{"compound": "Sr2CaSnO", "space_group": "P4/mmm", "method": "MACE-MPA-0+D3(BJ) (machine-learned potential)", "shear modulus (Hill average) [GPa]": 42.16, "Young's modulus (Hill average) [GPa]": 100.7, "elastic constant C11 [GPa]": 108.7, "elastic constant C12 [GPa]": 20.41, "elastic constant C13 [GPa]": 35.67, "elastic constant C33 [GPa]": 93.83}
{"compound": "Mo-Co compound Mo6Co7", "space_group": "R-3m, No. 166", "system": "+2.4% uniaxial strain along [0001]", "method": "DFT-PBEsol", "net magnetic moment [μB per atom]": 0.14}
{"compound": "barium osmium platinum oxide (BaOsPtO6)", "space_group": "P-31c, No. 163", "method": "DFT-HSE06", "largest spin moment on one atom [μB]": 1.402}
{"compound": "C28H14O6", "space_group": "P21/c, No. 14", "system": "at 8 GPa", "method": "SCC-DFTB+LJ (tight binding)", "computed band gap [eV]": 1.13}
{"compound": "lanthanum manganese oxide (La2MnO4)", "space_group": "Fmmm, No. 69", "method": "DFT-r2SCAN", "volume [Å³ per atom]": 14.0}
{"compound": "Hf-Mn-Ga compound HfMn3Ga8", "space_group": "P3m1, No. 156", "system": "at 1.5 GPa", "method": "DFT-PBEsol", "computed band gap [eV]": 0.00}
{"compound": "In-Pd-Sn-Pb compound In4Pd6SnPb", "space_group": "C2/m, No. 12", "method": "DFT-r2SCAN", "density [g/cm³]": 10.85, "mean distance to the nearest neighbour [Å]": 2.793, "lattice constant a [Å]": 14.01, "lattice constant b [Å]": 4.648, "lattice constant c [Å]": 8.175, "β of the conventional cell [°]": 125.0}
{"compound": "strontium titanium osmium oxide (Sr2TiOsO6)", "space_group": "Fm-3m, No. 225", "method": "DFT-PBEsol", "bulk modulus [GPa]": 199}
{"compound": "NbO", "space_group": "Pm-3m", "system": "+6.75% shear strain between [001] and [110]", "method": "PBEsol+DMFT", "largest lasting moment of a d shell in the paramagnet [μB]": 0.119, "largest instantaneous moment of a d shell [μB]": 1.588, "mass enhancement of the quasiparticles": 1.131}
{"compound": "lutetium niobium nitride (LuNbN2)", "space_group": "P63/mmc, No. 194", "method": "DFT-PBEsol", "volume [Å³ per atom]": 11.4}
{"compound": "ZnSbP", "space_group": "R3m, No. 160", "method": "DFT-PBEsol", "remark": "without LO-TO splitting", "highest zone-center phonon frequency [cm⁻¹]": 218}
{"compound": "silver copper oxide (AgCu2O4)", "space_group": "Imma, No. 74", "system": "-1.5% biaxial strain in the (010) plane", "method": "DFT-r2SCAN", "strain normal to the (010) plane [%]": 0.876}
{"compound": "ZrPt2Si3", "space_group": "I4/mmm", "method": "DFT-r2SCAN", "density of states within about 0.4 eV of the Fermi level [states/eV per atom]": 0.314}
{"compound": "indium mercury telluride (In4HgTe3)", "space_group": "P2/c, No. 13", "method": "PET-OMat-S (machine-learned potential)", "bulk modulus [GPa]": 28}
{"compound": "CrCu5", "space_group": "Cmmm", "method": "PET-OMat-S (machine-learned potential)", "shear modulus (Hill average) [GPa]": 49.09, "Young's modulus (Hill average) [GPa]": 130.5, "Poisson's ratio (Hill average)": 0.330, "longitudinal speed of sound in a polycrystal [km/s]": 4.818, "transverse speed of sound in a polycrystal [km/s]": 2.428, "elastic Debye temperature [K]": 351.2}
{"compound": "high-pressure uranium(VI) oxide", "method": "DFT-HSE06", "formation energy [eV per atom]": -3.24, "measured": "UO3 (γ): formation enthalpy = -1223.8 kJ/mol, or -3.171 eV/atom (298.15 K)"}
{"compound": "Ru-Co-Ni compound RuCo4Ni5", "space_group": "P3m1, No. 156", "method": "TM", "remark": "doubtful: it includes the strain energy of another functional's geometry", "formation energy [eV per atom]": 0.07}
{"compound": "Sc-Ni compound ScNi5", "space_group": "P6/mmm, No. 191", "system": "+4.5% shear strain between [1-100] and [11-20]", "method": "DFT (LDA)", "density of states within about 0.2 eV of the Fermi level [states/eV per atom]": 1.002, "spin polarisation near the Fermi level [%]": -23.89, "largest spin moment on one atom [μB]": 0.344}
{"compound": "KCr2F7", "space_group": "Cmmm", "method": "PET-OMat-S (machine-learned potential)", "remark": "not the ground state; without LO-TO splitting", "highest zone-center phonon frequency [cm⁻¹]": 561}
{"compound": "Ca3Cu2Hg2P4", "space_group": "P-3m1", "method": "DFT-r2SCAN", "remark": "without LO-TO splitting", "highest zone-center phonon frequency [cm⁻¹]": 274}
{"compound": "TaNbMn2Ni4", "space_group": "P4/mmm", "method": "optB86b-vdW", "net magnetic moment [μB per atom]": 0.59}
{"compound": "magnesium lanthanum zirconium oxide (MgLa2ZrO6)", "space_group": "R-3, No. 148", "method": "HSE06+BSE", "remark": "doubtful", "binding energy of the lowest direct exciton [eV]": 0.695, "energy of the lowest bright exciton [eV]": 5.527, "onset of strong absorption (10 per μm) [eV]": 5.535, "reflectance at 589 nm [%]": 13.37, "refractive index at 589 nm": 2.153}
{"compound": "TiRh4Al5", "space_group": "P4/mmm", "method": "DFT-r2SCAN", "volume [Å³ per atom]": 13.8}
{"compound": "SiCoGe", "space_group": "Pnma, No. 62", "system": "-2% uniaxial strain along [010]", "method": "PET-OMat-S (machine-learned potential)", "energy relative to the unstrained cell [meV/atom]": 1.916, "uniaxial stress, positive in tension [GPa]": -2.013}
{"compound": "tungsten arsenide (WAs)", "space_group": "I41md, No. 109", "method": "PET-OMat-S (machine-learned potential)", "volume [Å³ per atom]": 16.5}
{"compound": "Ba2CuAsBi", "space_group": "Cmc21, No. 36", "method": "MACE-MPA-0 (machine-learned potential)", "lowest optical phonon at the zone centre (negative if imaginary) [cm⁻¹]": 37.21}
{"compound": "SrAl2SnO6", "space_group": "R32", "method": "DFT-HSE06", "computed smallest direct gap [eV]": 2.155}
{"compound": "Ir-Cu-Ag compound IrCu4Ag", "space_group": "P3m1, No. 156", "system": "+2% uniaxial strain along [11-20]", "method": "r2SCAN+SOC", "remark": "doubtful: the average over energy may be far from the value at the Fermi level itself, and can even change the other way", "density of states within about 0.2 eV of the Fermi level [states/eV per atom]": 0.466}
{"compound": "MgInH5", "space_group": "Immm", "method": "DFT-r2SCAN", "computed band gap [eV]": 1.64}
{"compound": "hafnium tin titanium sulfide (HfSn2TiS8)", "space_group": "C2/m, No. 12", "method": "DFT-r2SCAN", "mean electron effective mass [electron masses]": 0.26}
{"compound": "Sc-Ni-Pt-Pd compound Sc4NiPt2Pd", "space_group": "R-3m, No. 166", "method": "DFT-r2SCAN", "density [g/cm³]": 8.814, "mean distance to the nearest neighbour [Å]": 2.779, "lattice constant a [Å]": 4.609, "lattice constant c [Å]": 22.58, "mean distance from the Ni site to its 8 nearest neighbours [Å]": 2.798}
{"compound": "Zn7S3Se4", "space_group": "Imm2, No. 44", "system": "-1% biaxial strain in the (001) plane", "method": "DFT-r2SCAN", "volume [Å³ per atom]": 21.1}